Computed values

Formula & Symmetry & Case & measured & Method & Remark & Result \\
\hline
Zr$_6$FeSe$_2$ & P$\bar{6}$2m & - & - & DFT (PBEsol) & - & calculated VBM–CBM gap 0.00 eV \\
ordered AlSb$_{0.5}$As$_{0.5}$ & Cmmm & 3 + 3 superlattice & - & sX-LDA & - & calculated VBM–CBM gap 1.19 eV \\
Zn$_2$C & Fm$\bar{3}$m & - & - & DFT (PBEsol) & - & density 6.993 g/cc; average nearest-neighbour interatomic distance 2.225 angstrom; length of lattice vector a 5.138 angstrom; Zn–neighbour distance averaged over the 4 closest atoms 2.225 angstrom \\
Y3Sc3Zn2N2 & R-3m & 2 + 2 superlattice & - & r2SCAN meta-GGA & - & formation energy from the elements -0.99 eV atom⁻¹ \\
SnZnS$_2$ & - & sheet, two layers, parallel, S over a hollow & - & HSE06 hybrid DFT & - & calculated VBM–CBM gap 0.00 eV \\
ordered Mg$_{0.5}$Cd$_{0.5}$Y$_3$Al$_2$ & P4/mmm & 2 + 2 superlattice & - & DFT (PBEsol) & - & formation energy from the elements -0.38 eV atom⁻¹ \\
MgSiO3 post-perovskite & Cmcm & - & MgSiO3 (enstatite, Pbca): band gap = 8.8 eV (300 K, normal-incidence specular reflectance) & HSE06 hybrid DFT & - & calculated VBM–CBM gap 7.04 eV \\
Ti2SeS & P-6m2 & 3 + 3 superlattice & - & r2SCAN meta-GGA & - & density 5.374 g/cc; average nearest-neighbour interatomic distance 2.529 angstrom; length of lattice vector a 3.341 angstrom; length of lattice vector c 19.83 angstrom; Se–neighbour distance averaged over the 6 closest atoms 2.584 angstrom; S–neighbour distance averaged over the 6 closest atoms 2.497 angstrom \\
TlKS & Pnma & - & - & DFT (PBEsol) & - & conduction-band effective mass 0.57 m0 \\
ordered CoAl$_{0.5}$Ga$_{0.5}$Ge & Pmc2$_1$ & 1 + 1 superlattice & - & PET-OMat-S (machine-learned potential) & - & cell volume per atom 14.8 Å^3/atom \\
NiPdB & P4/nbm & 2 + 2 superlattice & - & SOGGA11 & - & formation energy from the elements -0.11 eV atom⁻¹ \\
ZnSnO3 & - & sheet, two layers, parallel, O over O & - & DFT-LDA & doubtful & work function φ 5.58 eV \\